DFT results

Compound  Symmetry  Case  Functional  Relative volume change [%]
triclinic C2H4FNS  P-1  at p = 3 GPa  HSE06+D3  -16.88